With LDA, we obtain for the (11-20) surface of InAlAs2 (space group P3m1) (8.3 Å film) (remark: doubtful: it includes the strain energy of another functional's geometry) a surface energy per unit area of 0.65 J/m². With r2SCAN, we obtain for the (112̄0) surface of millerite (nickel monosulfide) (14.1-Å-thick slab) a surface energy per unit area of 0.66 J/m². With BEEF-vdW, we obtain for the (311) surface of L1₂-ordered Pd₃Ag (10.6-Å-thick slab) (remark: doubtful: it includes the strain energy of another functional's geometry) a surface energy per unit area of 1.36 J/m². With HSE06, we obtain for the (010) surface of MoRhP (space group Pnma) (7.8 Å film) (remark: doubtful: it includes the strain energy of another functional's geometry) a surface energy per unit area of 2.79 J/m². With HISS, we obtain for the (100) surface of SrZnOTe (space group Cmc2₁) (8.5-Å-thick slab) (remark: doubtful: it includes the strain energy of another functional's geometry) a surface energy per unit area of 0.41 J/m². Calculations on the (0001) surface of WCuAl (space group P3₁12) (10.6-Å-thick slab) with PET-MAD-S 1.6 (machine-learned potential) yield a surface energy per unit area of 1.77 J/m². With PBEsol, we obtain for the (112̄0) surface of Ba₆NiAu (space group P3̄1c) (7.7-Å-thick slab) a surface energy per unit area of 0.48 J/m². With PET-MAD-S 1.6 (machine-learned potential), we obtain for the (112̄0) surface of SrMgAu₂Ge₂ (space group P3̄m1) (8.9-Å-thick slab) a surface energy per unit area of 0.79 J/m². Calculations on the (101) surface of TiMo₂Ga₂ (space group P4/mbm) (9.1-Å-thick slab) with r2SCAN-L (remark: doubtful: it includes the strain energy of another functional's geometry) yield a surface energy per unit area of 2.22 J/m². With PBEsol, we obtain for the (112̄0) surface of dititanium nitride (Ti₂N) (space group P3̄1m) (10.2-Å-thick slab) a surface energy per unit area of 2.85 J/m². With SevenNet-l3i5 (machine-learned potential), we obtain for the (010) surface of CdGaNO (space group Pca2₁) (13.8-Å-thick slab) a surface energy per unit area of 0.74 J/m². With PBEsol, we obtain for the (010) surface of WRh5 (space group Amm2) (8.2 Å film) a surface energy per unit area of 3.13 J/m². Calculations on the (100) surface of Li2SrAsH (space group Cmcm) (4.2 Å film) with HSE06 yield a surface energy per unit area of 0.67 J/m². With PBEsol, we obtain for the (110) surface of Ag2PdSnF8 (space group P-1) (11.2 Å film) a surface energy per unit area of 0.08 J/m². With r2SCAN, we obtain for the (100) surface of SrCaSb (space group I4/mmm) (4.8-Å-thick slab) a surface energy per unit area of 0.55 J/m². With rigid-ion Morse (force field), we obtain for the (001) surface of NiSiO3 (space group C2/c) (9.7 Å film) (remark: doubtful: the cells may differ in a second way, such as a distortion that only some of them made, so their differences needn't come from the stated change) a surface energy per unit area of 1.59 J/m². Calculations on the (010) surface of SrScCuTe₃ (space group P2₁/m) (8.4-Å-thick slab) with PET-OMAD-S (machine-learned potential) yield a surface energy per unit area of 0.53 J/m². Calculations on the (100) surface of ZrIrP (space group Pnma) (13.0-Å-thick slab) with HISS (remark: doubtful: it includes the strain energy of another functional's geometry) yield a surface energy per unit area of 2.69 J/m². With HISS, we obtain for the (101) surface of La3Zn2 (space group I4/mmm) (11.0 Å film) (remark: doubtful: it includes the strain energy of another functional's geometry) a surface energy per unit area of 0.97 J/m². With vdW-DF3-opt2, we obtain for the (100) surface of YPdBi₂ (space group P4/nmm) (9.2-Å-thick slab) (remark: doubtful: it includes the strain energy of another functional's geometry) a surface energy per unit area of 0.90 J/m². With PBEsol, we obtain for the (110) surface of VMnFeAl (space group F4̄3m) (6.0-Å-thick slab) (remark: doubtful) a surface energy per unit area of 2.84 J/m². Calculations on the (11-20) surface of SrZn2 (space group P6/mmm) (11.1 Å film) with r2SCAN yield a surface energy per unit area of 0.83 J/m². With HSEsol, we obtain for the (100) surface of TaRu (space group Cmmm) (12.2 Å film) (remark: doubtful: it includes the strain energy of another functional's geometry) a surface energy per unit area of 3.51 J/m². With rev-vdW-DF2, we obtain for the (100) surface of CaLa₂Ru (space group C2/m) (12.6-Å-thick slab) (remark: doubtful: it includes the strain energy of another functional's geometry) a surface energy per unit area of 0.53 J/m².